DFT results

| Compound | Symmetry | Case | Theory | Remark | Result |
|---|---|---|---|---|---|
| trigonal ordered Sn0.25Ge0.625Si0.125 | P3m1 | -0.8% equibiaxial strain in (0001) | SevenNet-l3i5 (machine-learned potential) | - | strain energy Es 0.904 meV/atom; avg. in-plane stress (+ = tension) -0.698 GPa |
| cubic BaTiO3 | Pm-3m | +2.4% shear strain between [001] and [110] | PET-OMat-S (machine-learned potential) | - | strain energy Es 2.831 meV/atom; shear stress τ 2.862 GPa |
| HfZrO4 | P21/m | +2% biaxial strain in the (001) plane, other dimensions held | DFT-PBEsol | - | strain energy Es 9.971 meV/atom; avg. in-plane stress (+ = tension) 7.340 GPa |
| rutile SnO2 | P42/mnm | -0.75% uniaxial strain along [100] | SevenNet-l3i5 (machine-learned potential) | - | strain energy Es 0.242 meV/atom; uniaxial stress σ (positive in tension) -0.817 GPa |
| orthorhombic Fe1 Mn1 Ni6 | Cmmm | -1.5% equibiaxial strain in (001) | MEAM (force field) | - | strain energy Es 3.808 meV/atom; avg. in-plane stress (+ = tension) -3.682 GPa |
| rhombohedral Li2 Mo1 O6 Zr1 | R3 | [11-20], [0001] shear strain component = +3% | PET-OMat-S (machine-learned potential) | - | strain energy Es 1.694 meV/atom; shear stress τ 1.723 GPa |
| monoclinic Co1 Ge1 Pt3 Si3 | Pm | +1% equibiaxial strain in (010) | SevenNet-0 (machine-learned potential) | - | strain energy Es 0.883 meV/atom; avg. in-plane stress (+ = tension) 0.930 GPa |
| trigonal La1 Lu1 O3 | P3m1 | -0.8% equibiaxial strain in (0001) | MACE-MPA-0 (machine-learned potential) | - | strain energy Es 1.462 meV/atom; avg. in-plane stress (+ = tension) -2.025 GPa |
| tetragonal Ge1 Si2 | I-4m2 | under uniaxial strain of -1% in the [001] direction | Tersoff (force field) | - | strain energy Es 0.663 meV/atom; uniaxial stress σ (positive in tension) -1.013 GPa |
| trigonal Ag1 Cr2 K3 O8 | P-3m1 | [0001], [1-100] shear strain component = +3.38% | DFT-PBE | - | strain energy Es 0.340 meV/atom; shear stress τ 0.208 GPa |
| monoclinic Ge1 N4 Si2 | Pm | +1.2% equibiaxial strain in (100) | PET-OMAD-S (machine-learned potential) | - | strain energy Es 3.876 meV/atom; avg. in-plane stress (+ = tension) 4.658 GPa |
| cubic CsPbBr3 | - | under uniaxial strain of -2.4% in the [111] direction | DFT-r2SCAN | - | strain energy Es 1.058 meV/atom; uniaxial stress σ (positive in tension) -0.322 GPa |
| B11 ZrAg | P4/nmm | -1.5% equibiaxial strain in (100) | PET-OMAD-S (machine-learned potential) | - | strain energy Es 2.409 meV/atom; avg. in-plane stress (+ = tension) -1.377 GPa |
| rhombohedral C3 Ti4 | R3m | +2% strain along [0001], no Poisson relaxation | MEAM (force field) | doubtful: it relaxed to a cell whose proportions differ from the given one's by over 8% | strain energy Es 4.800 meV/atom; uniaxial stress σ (positive in tension) 6.269 GPa |
| monoclinic Ag2Te | - | +1.6% equibiaxial strain in (010) | DFT-PBE | - | strain energy Es 3.244 meV/atom; avg. in-plane stress (+ = tension) 1.369 GPa |
| PdPtSi2 | P21/m | -0.5% uniaxial strain along [010] | PET-OMat-S (machine-learned potential) | - | strain energy Es 0.146 meV/atom; uniaxial stress σ (positive in tension) -0.609 GPa |
| rhombohedral ordered In0.25Ga0.25Al0.5P | R3m | under uniaxial strain of +1.5% in the [0001] direction | PET-OMat-S+D3(BJ) (machine-learned potential) | - | strain energy Es 2.021 meV/atom; uniaxial stress σ (positive in tension) 2.069 GPa |
| orthorhombic Co1 Cs2 Se2 | Ibam | +1.6% equibiaxial strain in (100) | DFT-HSE06 | not the ground state; doubtful: it includes the strain energy of another functional's geometry | strain energy Es -3.616 meV/atom |
| 4H-SiC | P63mc | under uniaxial strain of -1.6% in the [0001] direction | DFT-PBEsol | - | strain energy Es 4.538 meV/atom; uniaxial stress σ (positive in tension) -8.758 GPa |
| epsilon-FeSi | P213 | -0.8% uniaxial strain along [111] | SevenNet-0 (machine-learned potential) | - | strain energy Es 0.402 meV/atom; uniaxial stress σ (positive in tension) -1.457 GPa |
| Pt3PdGe2Si2 | Pm | +2% biaxial strain in the (001) plane | SevenNet-0 (machine-learned potential) | - | strain energy Es 3.532 meV/atom; avg. in-plane stress (+ = tension) 1.680 GPa |
| cubic ordered W0.5Mo0.5O3 | Fm-3m | +3% (001) biaxial strain, out-of-plane dimension fixed | PW91 | - | strain energy Es 39.75 meV/atom; avg. in-plane stress (+ = tension) 14.77 GPa |
| cubic Te | Pm-3m | -3.6% equibiaxial strain in (001) | PET-OMAD-S (machine-learned potential) | - | strain energy Es 26.68 meV/atom; avg. in-plane stress (+ = tension) -4.480 GPa |
| tetragonal N3 Sc2 Y1 | I4/mmm | +0.8% equibiaxial strain in (001) | BLYP | - | strain energy Es 1.613 meV/atom; avg. in-plane stress (+ = tension) 2.661 GPa |
| monoclinic Cd1 O3 Si1 | C2/m | -4.5% (100) biaxial strain, out-of-plane dimension fixed | MACE-MPA-0 (machine-learned potential) | - | strain energy Es 60.12 meV/atom; avg. in-plane stress (+ = tension) -18.49 GPa |
| C | - | 2D slab, -1% in-plane uniaxial strain perpendicular to the shortest lattice vector | PW91 | doubtful: the k-mesh, or the interpolation on it, may be too coarse | strain energy Es 2.032 meV/atom; 2D uniaxial stress σ (positive in tension) -2.968 N/m |
| trigonal ordered GaSe0.25S0.75 | P3m1 | +2.4% equibiaxial strain in (0001) | PBE+D3(BJ) | doubtful | strain energy Es 9.194 meV/atom |
| ZnSnO3 | R32 | -2% biaxial strain in the (0001) plane | PBEsol+D3 | - | strain energy Es 9.534 meV/atom; avg. in-plane stress (+ = tension) -6.839 GPa |
| cubic perovskite CsCdCl3 | - | +3% (001) biaxial strain, out-of-plane dimension fixed | DFT-PBEsol | - | strain energy Es 11.77 meV/atom; avg. in-plane stress (+ = tension) 2.103 GPa |
| Cu2GaAlO4 | P-3m1 | -3% biaxial strain in the (0001) plane, other dimensions held | MACE-MPA-0+D3(BJ) (machine-learned potential) | - | strain energy Es 22.14 meV/atom; avg. in-plane stress (+ = tension) -12.24 GPa |
| hexagonal N6 Nb5 | P63/mcm | -1% equibiaxial strain in (11-20) | DFT-r2SCAN | - | strain energy Es 4.275 meV/atom; avg. in-plane stress (+ = tension) -6.017 GPa |
| CdGeP2 chalcopyrite | - | under uniaxial strain of -0.75% in the [100] direction | DFT-r2SCAN | - | strain energy Es 0.305 meV/atom; uniaxial stress σ (positive in tension) -0.554 GPa |